DFT results

amorphous Ga2O3, Ga atom (bonded to 4 O; to 5 O without the defect; 2.17 Å from the defect) at an O vacancy holding one H (charge +1; as H on metal; the missing O was bonded to 3 Ga; nearest metals Ga at 1.9 Å, Ga at 2.2 Å, Ga at 2.3 Å, Ga at 3.3 Å and Ga at 3.7 Å) | HSE06 on r2SCAN geometries (remark: such values missed their lab check; a learned potential made the glass) | ⁷¹Ga quadrupole coupling C_Q (eQV_zz/h): 24.0 MHz
In2O3 (amorphous), O atom (neighbours In at 2.03 Å (which has 4 O), In at 2.09 Å (5 O), In at 2.17 Å (5 O); 3.52 Å from the defect) at interstitial H (charge -1; as H on metal; nearest metals In at 1.8 Å, In at 2.0 Å, In at 3.1 Å, In at 3.4 Å and In at 3.4 Å) | r²SCAN (remark: such values missed their lab check; a learned potential made the glass; usually not the lowest form at this charge; includes a lasting rearrangement of the glass) | nuclear quadrupole coupling constant C_Q of ¹⁷O: 4.80 MHz | quadrupolar asymmetry: 0.21
Ge at the (530)[001] Σ17 symmetric tilt GB in bcc Mo, solute coverage of one atom per 0.87 nm² | r²SCAN (remark: only its sign was checked against measurements) | effect of solute on work of separation, per solute atom, Rice-Wang (positive = cohesion-enhancing, negative = embrittling), ground-state solute site on either fracture surface: -1.69 eV | work of separation with solute minus that without, per area (solute at the most stable site of either fracture surface): -0.31 J m⁻²
InGaZnO4 (amorphous, quench rate = 270 K/ps), In atom (bonded to 6 O at 2.10 to 2.30 Å), pristine, quenched model 1 | HSE06 on r2SCAN geometries (remark: such values missed their lab check, which had only other elements; a learned potential made the glass) | ¹¹⁵In quadrupole coupling C_Q (eQV_zz/h): 202 MHz
non-crystalline SiO2 with 4.1 surface OH groups per square nanometer, reaction [C5H9O2]* + HfCl4 → Cl* + [C5H9O2]HfCl3 at a full inhibitor layer of pivalic acid (bound by tBuCOOH + OH* → C5H9O2* + H2O; 2.8 per nm²), less one molecule per cell,, surface cell area 1.45 nm², p = 10 Pa | transition-state theory on optB88-vdW//r2SCAN+rVV10 (remark: not checked against measurements; one patch of a glass that a learned potential made; the slab has a lower form; with estimated vibrations) | log10 of the net rate per site in s⁻¹ at 150 °C, for this reaction in the absence of competing ones: -5.7 | log10 of the net rate per site in s⁻¹ at 250 °C, for this reaction in the absence of competing ones: -3.5 | log10 of the net rate per site in s⁻¹ at 350 °C, for this reaction in the absence of competing ones: -3.0
a single Ir adatom on Rh(100) | PBEsol (remark: the same calculation in r2SCAN+rVV10 missed its lab check on barriers; functionals disagree on its spin) | lowest hopping diffusion barrier: 1.242 eV | E_exch, barrier for swapping with a top-layer atom: 1.008 eV
adsorbed Sc(C2H5)Br2 on Al/Sc-terminated Al3Sc(111) | rev-vdW-DF2 (remark: this method missed its lab check) | formation energy referenced to solid Sc and gas-phase HBr, CH4 and H2: -4.23 eV
HfO2 [Pca2_1], Al-for-Hf substitution (AlHf), charge +1, spin 1, about C1 symmetry, nucleus: O with 1 Al at 1.94 Å and 3 Hf at 2.14 to 2.39 Å, 2.68 Å from the atom with the most spin | PBEsol on HSE06 geometries (remark: a lower, rearranged state exists; the electron may be partly the host's own; the sign means little, as η is near 1) | ¹⁷O quadrupole coupling constant: -1.02 MHz
initially bare (0001) surface of α-Al2O3 after O → 2 F exchange at 7.3 O sites per nm², 1.37 nm² surface cell | r2SCAN+rVV10 (remark: a rebuilt layer, which a real surface needn't reach) | change in the vacuum level from the unmodified surface, with potentials aligned deep in the slab: 2.69 eV
Re segregant at the Al-terminated Mo(110)/α-Al2O3(0001) coincidence interface, one impurity atom per 0.77 nm², near-coincidence match of 11:4 surface cells, in-plane rotation 7.1°, misfit accommodated by straining Al2O3 2.4% and -3.9% | RPBE (remark: the same calculation in r2SCAN missed its lab check; an idealized interface, with no sites tried inside the Al2O3; the cell's two interfaces act on each other across the thin layer) | ΔW_sep per solute atom (Rice-Wang), solute on the Mo fracture surface, negative for embrittlement: 0.16 eV
alpha-TeO2 [P41212], interstitial Cu | G0W0 from r2SCAN + r2SCAN relaxation energies (remark: a lower state may be missing; less sure for a partly filled d or f shell; a charge may not be stable; the carriers may be the host's own; the host's gap may be too narrow; a doubtful quasiparticle; not converged with the cell's size; not checked against measurements) | trap level E_t − E_v (2+/3+): 0.24 eV
alpha-Ti [P63/mmc], Au on Ti's site next to a vacancy of Ti, in the lowest form on its migration path | r²SCAN (remark: a rival form or path lies close; the same calculation in PBEsol missed its lab check) | defect relaxation volume: -7.1 Å3
Ru(0001) precovered with one monolayer of H in threefold fcc hollows, H2 adsorbed, surface cell area 1.01 nm², p = 10 Pa | transition-state theory on r2SCAN+rVV10 (remark: not checked against measurements) | log10 of the equilibrium fractional coverage by the intact molecule at 250 °C, ignoring reactions: -6.5
bare Cu(111), surface Cu atom (bonded to 9 Cu, and to P of the adsorbate; 0.1 Å above the adsorbate-free surface's top heavy atom) beside intact adsorbed PCl3, coverage 1.14 per nm² | r2SCAN ΔSCF on r2SCAN+rVV10 geometries (remark: its lab check passed, but had no case like this; at best metastable, as a reacted form is lower) | Cu 2p3/2 BE (vs. E_F, one-point calibration to experiment): 933.31 eV | Cu 2p3/2 CLS relative to the substrate component: 0.51 eV | Cu 2p3/2 initial-state shift vs. the substrate line: 0.71 eV | final-state (screening) contribution to the Cu 2p3/2 binding energy shift from the substrate line: -0.20 eV
gas-phase dissociation SiMeF3 → SiF3 + CH3 | r2SCAN-D4//ωB97X-D3(BJ) (remark: not checked against measurements) | BDE at 0 K: 4.05 eV
tetragonal SnO, erbium incorporated on the tin sublattice, Δμi = 0 for all elements, relative to the elemental phases | HSE06 (remark: an unsure finite-size correction; the guest's 4f shell is frozen; not checked against measurements) | defect formation energy with E_F halfway between the VBM and CBM: -3.81 eV | thermodynamically stable charge state at E_F = E_VBM + E_g/2: 1 e | formation energy in the +1 charge state with the Fermi level at the valence band maximum: -3.98 eV
Ir(111) with a terrace O coverage of 1.0 nm⁻², etch step *Ir + *O → IrO(g) (the Ir is an adatom, and takes O from the terrace), 1.02 nm² surface cell | r2SCAN+rVV10 | interatomic Ir-O distance in the activated complex (bond made by the reaction): 2.41 Å | Ir-O distance at the transition state, a bond that the reaction breaks, shorter of two: 2.03 Å | Ir-O distance at the transition state, a bond that the reaction breaks, longer of two: 2.59 Å | lower bound on the magnitude of the transition-state imaginary frequency: 217 1/cm
polar orthorhombic (Pca21) HfO2 with Si on 6.25% of the cation sites, (111) film, +1% biaxial strain, Hf30Si2O64 SQS cell, homogeneous polarization switching via Pbcm with O crossing the cation planes | PBEsol (remark: the same calculation in r2SCAN+rVV10 missed its lab check; real films switch at far lower fields) | intrinsic coercive field from max. dE/dP along the path, forward switching: 20.4 MV/cm | intrinsic coercive field for backward switching, from the steepest slope of the energy path: 21.5 MV/cm
NH2/NH-terminated amorphous Si3N4 (4.3 NH2/nm², 4.3 NH/nm²), MoCl5 adsorbed on a full inhibitor layer of pivalic acid (bound by tBuCOOH + NH2* → C5H9O2* + NH3; 3.4 per nm²), 1.16 nm² supercell | HSE06-D3(BJ)//r2SCAN+rVV10 (remark: not checked against measurements; its electronic state is in doubt; one patch of a glass that a learned potential made; the slab has a lower form) | molecular adsorption energy (negative if bound): -0.47 eV
In-Ga-Zn oxide (amorphous, 5:1:6 metal atomic ratio), O atom (bonded to 4 Zn; 3.29 Å from the defect) at an O vacancy (charge 0; the missing O was bonded to 2 In and 2 Zn; nearest metals In at 1.4 Å, Zn at 2.2 Å, Zn at 2.6 Å, Zn at 2.6 Å and In at 2.7 Å) | HSE06 on r2SCAN geometries (remark: such values missed their lab check; a learned potential made the glass; the sign means little, as η is near 1) | nuclear quadrupole coupling constant C_Q of ¹⁷O: -2.91 MHz
gas-phase reaction Nb(NtBu)(OiPr)3 → Nb(NtBu)(OiPr)2 + OiPr | a collision-limit estimate on ωB97M(2)//PBE0-D3(BJ) (remark: not checked against measurements) | log10 of an upper bound on the high-pressure rate constant in s⁻¹ at 200 °C: -28.8 | log10 of an upper bound on the high-pressure rate constant in s⁻¹ at 300 °C: -20.0 | log10 of an upper bound on the high-pressure rate constant in s⁻¹ at 400 °C: -13.8
gas-phase reaction Ta((CH3)3CN)(N(CH3)2)3 → Ta((CH3)3CN)(N(CH3)2)2 + N(CH3)2 | r2SCAN-D4//PBE0-D3(BJ) (remark: not checked against measurements) | ΔH_rxn at 298 K: 357.2 kJ mol⁻¹
pristine TiN(100) surface, reaction ZrCl4 → ZrCl3* + Cl* (dissociative adsorption), 1.16 nm² surface cell | rev-vdW-DF2//r2SCAN+rVV10 (remark: not checked against measurements) | adsorption energy before reaction (negative if bound): -3.38 eV | reaction energy relative to the separated reactants: -2.03 eV
Si(001)-(2×1):H surface, apart from the reacting sites, reaction Ge2H5* → GeH* + GeH4(g) (elimination from an adsorbed fragment; the group's GeH3 leaves with one of its own H atoms) at the two atoms of one dimer (Si-Ge2H5 and Si-H), 2.36 nm² surface cell | r2SCAN+rVV10 (remark: not checked against measurements) | E_rxn to fully separated products: 1.69 eV | energy of reaction to the adsorbed products (desorption not included): 1.46 eV | energy required to desorb the gaseous product: 0.23 eV
4H-SiC [P6_3mc], Bi-for-C substitution (BiC), 4H, hex. C site, net charge +1, 1E+20 defects/cc, excl. free-carrier scattering, orientation avg. | r2SCAN + T-matrix and Boltzmann transport (remark: this method missed its lab check on dopants that give free carriers; the defect's scattering is probably a little low) | phonon thermal conductivity at room temperature with defect-induced force-constant changes but no mass difference: 274 W m-1 K-1
wurtzite-type GaN with scandium substituted on 41.7% of the cation sites, (0001) thin film under 0% biaxial strain, one quasirandom Ga28Sc20N48 supercell | PBEsol (remark: not checked against measurements) | low-frequency dielectric constant for E ⊥ c, clamped cell: 11.49 | static k value along c at fixed strain: 14.56
a shorted capacitor of tetragonal (P4mm) BaTiO3 (001) between RuO2-ended SrRuO3(001) electrodes, 17 cation planes thick, ending in BaO, cubic perovskite SrRuO3 strained to fit the film, abrupt single-domain model, with La in place of all the outermost cations at its top interface, polarized away from the top interface, reached by spontaneous reversal from the opposite polarity | PBEsol on r2SCAN+rVV10 geometries (remark: not checked against measurements; sensitive to spin; a band edge is near the Fermi level in r2SCAN+rVV10, so carriers may spill into the film) | electric field across the film thickness (negative when opposing the polarisation): -0.7 MV/cm
aqueous-phase reaction of H2O with SiH(SiH3)2-SiH3 (Si cluster model) that breaks the Si-Si bond, in neat water with 3 additional explicit waters, direct route without adduct formation | DLPNO-CCSD(T)/CBS//B3LYP-D4 plus ωB97M-V/SMD solvation (remark: this method missed its lab check) | Δ‡G at 25 °C (greatest increase from the reactants or any preceding local minimum): 157.1 kJ mol⁻¹ | base-10 logarithm of the per-bond Eyring rate (s⁻¹) in neat water at 25 °C: -14.7
O vacancy near the SiO2/Si0.75Ge0.25(001) interface, with Si0.75Ge0.25 strained to Si, 0.9 Å into the Si0.75Ge0.25 from interface 1, total charge 0, reaction: Si-Si + H2 → Si-H + H-Si | r²SCAN (remark: one path at one site in one model; the reactants have a lower arrangement; not checked against measurements) | activation barrier in the forward direction: 1.42 eV | reaction energy, ΔE: -0.62 eV
amorphous In-Ga-Zn oxide (In:Ga:Zn = 1:1:4), O atom (bonded to 1 In, 1 Ga and 2 Zn at 1.89 to 2.17 Å), defect-free, quenched sample 3 | LAK on r2SCAN geometries (remark: such values missed their lab check; a learned potential made the glass) | nuclear quadrupole coupling constant C_Q of ¹⁷O: -2.71 MHz
In-Ga-Zn oxide (amorphous, 2:1:2 metal atomic ratio), H atom (neighbours Ga at 1.53 Å (which has 3 O); nearest O at 2.70 and 2.75 Å; H at 2.08 Å) at an O vacancy holding two H (charge 0; as two H on metals; the missing O was bonded to 3 In and 1 Ga; nearest metals Ga at 1.9 Å, In at 2.3 Å, In at 2.6 Å, In at 2.6 Å and Ga at 3.3 Å) | r²SCAN (remark: such values missed their lab check, which had only other elements; a learned potential made the glass) | nuclear quadrupole coupling constant C_Q of ²H: 0.087 MHz | quadrupolar asymmetry: 0.03
RuAl [Pm-3m], H in an interstitial position (H(i)) | r²SCAN | relaxation volume V_rel calculated with a supercell of 216 lattice sites: 3.2 Å3 | separation between the defect atom and its nearest Ru neighbour: 1.67 Å | Q_Bader(H), defect atom: -0.55 e